Simulation summary

one Mn atom on a free-standing 1H-WSe₂ sheet with an O impurity on one Se site of the upper surface, adatom arriving from the upper side, at its relaxed position, 81-atom periodic layer by r²SCAN+rVV10 -> highest filled level relative to the vacuum (on the atom's side) -3.92 eV, lowest empty level relative to the vacuum (on the atom's side) -3.70 eV
β-Ga₂O₃ (space group No. 12), lithium–hydrogen defect pair (Li_Ga–Hᵢ), charge +1, at a 4-fold site of Ga, Cs symmetry, local vibrational mode: the highest of 2 found about its light atoms, mainly a stretch of O-H by HSE06 at r²SCAN's lattice (remark: further local modes may be missing) -> harmonic wavenumber 3740 cm-1
surface-chlorinated monoclinic HfO₂(1̄11) (Cl coverage: 9.2 atoms/nm²), reaction Hf(py)* + 4 Cl* → Hf vacancy + HfCl4(py)(g) (py = pyridine) at a top Hf atom (originally bonded to 4 O and 3 Cl), 1.31 nm^2 surface supercell by HSE06-D3(BJ)//r²SCAN+rVV10 (remark: not checked against measurements; includes the strain of a crowded layer; may include a rearrangement of the surface) -> desorption energy of the etch product 2.41 eV
polar orthorhombic (Pca21) Hf0.5Zr0.5O2 with La on 6.25% of the cation sites and Ta on 6.25% of the cation sites, stress-free, one quasi-random Hf14Zr14La2Ta2O64 cell, uniform polarization reversal with oxygen crossing the cation planes, through Pbcm by HSE06 on r²SCAN+rVV10 geometries (remark: not checked against measurements) -> switching barrier 164.3 meV per formula unit
gaseous FeCp2, name: bis(cyclopentadienyl)iron by ωB97X-D3(BJ) -> Fe-C distance (center to ligand) 2.047 Å, Cp-Fe-Cp angle 180 degrees
p(2×2) asymmetric-dimer reconstruction of clean Si(100), C atom (bonded to N and 2 C; one of 2 alike) of intact adsorbed benzotriazole, coverage = 0.85/nm2 by HSE06 ΔSCF on r²SCAN+rVV10 geometries (remark: not checked against measurements; less sure, as electrons probably drifted into a level that the hole pulls down) -> core-level C 1s binding-energy shift (relative to C bonded to N and 2 C in gaseous benzotriazole, 1.38, 1.40 and 1.41 Å from its heavy neighbours) -0.09 eV
fluorine interstitial (F_i) in low-density amorphous InGaZnO₄, density 5.24 g/cc, site of a twofold-coordinated fluoride anion at charge -1, F–Ga and F–In distances of 2.00 and 2.13 Å respectively, Fermi energy at the conduction band edge, with respect to ½F₂ by DD-PBE0 (remark: a learned potential made the glass; not checked against measurements; one site in one model) -> formation energy (charge -1) -4.05 eV
an N vacancy near the interface of amorphous Al2O3 on amorphous Si3N4, 0.2 Å into the amorphous Si3N4 from interface 2, at a site bonded to 2 Al + 2 Si by HSE06 hybrid DFT (remark: one site in one model; this method missed its lab check) -> isotropic Si-29 hyperfine coupling of the atom with the most spin (charge state 0) -571.7 MHz